DFT results

We ran r²SCAN+D4 on monoclinic gallium(III) sulfide and found that its theoretical E$_{g}$ is 2.38 eV. In the lab, Ga2S3 (Cc) shows a band gap of 3.2 eV.
When ZnTa2O6 (P21/c) (no spin) is calculated with r²SCAN, the shear modulus μ is 76 GPa and the E is 200 GPa.
We ran a learned potential, on a structure that the potential relaxed and DFT didn't on K$_{4}$Fe$_{2}$Te$_{3}$O$_{12}$ (P$\bar{3}$m1, trigonal) and found that its volume after relaxation with a machine-learning interatomic potential instead of DFT is 14.11 Å³/atom, its energy of formation ΔE$_{f}$ from a machine-learned interatomic potential at the geometry optimized with that potential rather than DFT is -1.533 eV per atom and its MLIP energy above competing phases (MLIP-relaxed structure, no DFT relaxation) is 92 meV atom⁻¹.
We ran PBE on RbLa$_{2}$FeTe$_{5}$ (I4/mcm, tetragonal) and found that its formation energy is -1.03 eV per atom.